Simulation summary

UPtSb [P63/mmc]; PBEsol+SOC; largest on-site spin moment: 1.849 μB; largest absolute orbital contribution to an atom's magnetic moment: 0.649 μB
orthorhombic TaMnP [Pnma]; PBE; largest on-site spin moment: 0.420 μB
rhombohedral Y6FeO12 [R-3]; PBEsol (remark: doubtful: two programs disagree under PBEsol); largest on-site spin moment: 2.425 μB
rhombohedral BiMnF6 [R-3]; HSE06; largest on-site spin moment: 3.755 μB
monoclinic BiCr7O12 [C2/m]; r²SCAN; largest on-site spin moment: 3.120 μB
tetragonal Sc2ZrCo3 [P4/mmm]; PBEsol+SOC; largest on-site spin moment: 0.483 μB; largest absolute orbital contribution to an atom's magnetic moment: 0.024 μB
hexagonal La3MnAlS7 [P63], magnetic ordering: ferromagnetic; r²SCAN; largest on-site spin moment: 4.351 μB
CeLuK2F8 [P4/mmm]; BEEF-vdW; largest on-site spin moment: 0.978 μB
K2MnI6 [Fm-3m]; PBEsol; largest on-site spin moment: 3.274 μB
Th3P4-type U3Sb4; PBEsol; largest on-site spin moment: 1.854 μB; vs experimental value: ordered moment 1.72 μB (Th3P4 type, for U, U1-4 sites, net moment along [001])
monoclinic Cs2NiRhS4 [P2/c], under uniaxial strain of -1% in the [010] direction; HSE12; largest on-site spin moment: 1.402 μB
CuCoRhF6 [P312], spins up-up-down; HSE06; largest on-site spin moment: 2.771 μB